Simulation summary

crystal  symmetry  system  method  remark  result
melt-quenched amorphous Se75Sb25  -  -  a learned potential  the network and its density may be an artifact of the potential  average coordination number 2.347
Cu10Te4S13  #8  Cu-site Ni, on the 2a site, fractional coordinates 0, 0, 0  HSE06 hybrid DFT  -  transition level ε(+/0) measured from the VBM 0.15 eV; transition level ε(+/0) measured down from the CBM 1.10 eV